DFT results

| crystal | system | method | result |
|---|---|---|---|
| second intermediate in the aqueous cleavage of the Si-N bond of Si(OSi(OH)3)(OH)2-NHSiH3 (a cluster model of nitride with silica on it) by water | 3 further explicit waters, in pure water, associative path; at this point: adduct | ωB97M-V/SMD//B3LYP-D4 | Wiberg bond index of the Si–N bond to the leaving group 0.39; IAO charge on the central Si atom 1.86 e; IAO atomic charge on the departing N atom -0.93 e |
| sixth intermediate in the aqueous cleavage of the Si-N bond of SiF3-NHSiH3 (a cluster model of silicon nitride) by water (helped by H2PO4⁻) | 3 further explicit waters, etchant at 1 mol/L, associative path; at this point: adduct | ωB97M-V/SMD//B3LYP-D4 | Wiberg bond index of the Si–N bond to the leaving group 0.43; IAO charge on the central Si atom 1.93 e; IAO atomic charge on the departing N atom -0.93 e |
| the first transition state in the aqueous cleavage of the Si-N bond of Si(NH2)3-NHSiH3 (a cluster model of silicon nitride) by water (helped by NH3) | 3 further explicit waters, etchant at 1 mol/L, associative path; at this point: Si-O forms and H transfer | ωB97M-V/SMD//B3LYP-D4 | Wiberg bond index of the Si–N bond to the leaving group 0.73; IAO charge on the central Si atom 1.69 e; IAO atomic charge on the departing N atom -1.18 e; Wiberg bond index of the forming Si–O bond 0.36 |
| third intermediate in the aqueous cleavage of the Si-N bond of Si(NH2)F2-NH2 (a cluster model of silicon nitride) by water (helped by H3PO4) | 3 further explicit waters, etchant at 1 mol/L, associative path; at this point: adduct | ωB97M-V/SMD//B3LYP-D4 | Wiberg bond index of the Si–N bond to the leaving group 0.47; IAO charge on the central Si atom 1.90 e; IAO atomic charge on the departing N atom -0.76 e |
| third intermediate in the aqueous cleavage of the Si-N bond of Si(NH2)3-N(CH3)SiH3 (a cluster model of SiCN) by HF with H3O⁺ | 3 further explicit waters, etchant at 1 mol/L, its parts already together, associative path; at this point: adduct | ωB97M-V/SMD//B3LYP-D4 | Wiberg bond index of the Si–N bond to the leaving group 0.66; IAO charge on the central Si atom 1.77 e; IAO atomic charge on the departing N atom -1.02 e |
| second Si–N cleavage intermediate of SiF3-N(SiH3)2 (SiN_x cluster model) in aqueous medium with H2SO4 as the attacking reagent | 3 further explicit waters, etchant at 1 mol/L, its parts already together, associative path; at this point: adduct | ωB97M-V/SMD//B3LYP-D4 | Wiberg bond index of the Si–N bond to the leaving group 0.55; IAO charge on the central Si atom 2.01 e; IAO atomic charge on the departing N atom -1.12 e; Wiberg index of the Si–O bond just formed 0.63 |
| third transition structure along the aqueous pathway for H3PO4-facilitated Si–N scission by water in silicon nitride modeled as a Si(NH2)2(OH)-NHSiH3 cluster | 3 further explicit waters, etchant at 1 mol/L, associative path; at this point: Si-O forms | ωB97M-V/SMD//B3LYP-D4 | Wiberg bond index of the Si–N bond to the leaving group 0.76; IAO charge on the central Si atom 1.80 e; IAO atomic charge on the departing N atom -1.20 e; Wiberg bond index of the forming Si–O bond 0.07 |
| first intermediate in the aqueous cleavage of the Si-N bond of Si(NH2)2F-NHSiH3 (a cluster model of silicon nitride) by acetic acid | 3 further explicit waters, etchant at 1 mol/L, associative path; at this point: adduct | ωB97M-V/SMD//B3LYP-D4 | Wiberg bond index of the Si–N bond to the leaving group 0.80; IAO charge on the central Si atom 1.82 e; IAO atomic charge on the departing N atom -1.18 e; Wiberg index of the Si–O bond just formed 0.45 |
| sixth transition state in the aqueous cleavage of the Si-N bond of Si(NH2)3-N(SiH3)2 (a cluster model of silicon nitride) by acid hydrolysis with H3O⁺ | 3 further explicit waters, etchant at 1 mol/L, associative path; at this point: Si-N breaks | ωB97M-V/SMD//B3LYP-D4 | Wiberg bond index of the Si–N bond to the leaving group 0.16; IAO charge on the central Si atom 1.76 e; IAO atomic charge on the departing N atom -1.13 e |
| first transition state in the aqueous cleavage of the Si-N bond of Si(OSi(OH)3)(OH)2-NHSiH3 (a cluster model of nitride with silica on it) by HF | 3 further explicit waters, etchant at 1 mol/L, associative path; at this point: Si-F forms | ωB97M-V/SMD//B3LYP-D4 | Wiberg bond index of the Si–N bond to the leaving group 0.51; IAO charge on the central Si atom 1.90 e; IAO atomic charge on the departing N atom -0.94 e; Wiberg bond index of the forming Si–F bond 0.17 |
| intermediate in the aqueous cleavage of the Si-N bond of Si(OH)3-NH2 (a cluster model of silicon nitride) by H3PO4 | 4 further explicit waters, etchant at 1 mol/L, associative path; at this point: adduct | ωB97M-V/SMD//B3LYP-D4 | Wiberg bond index of the Si–N bond to the leaving group 0.43; IAO charge on the central Si atom 1.86 e; IAO atomic charge on the departing N atom -0.77 e |
| third transition state in the aqueous cleavage of the Si-N bond of SiF3-N(SiH3)2 (a cluster model of silicon nitride) by HF with H3O⁺ | 3 further explicit waters, etchant at 1 mol/L, its parts already together, associative path; at this point: Si-N breaks | ωB97M-V/SMD//B3LYP-D4 | Wiberg bond index of the Si–N bond to the leaving group 0.12; IAO charge on the central Si atom 2.14 e; IAO atomic charge on the departing N atom -1.17 e |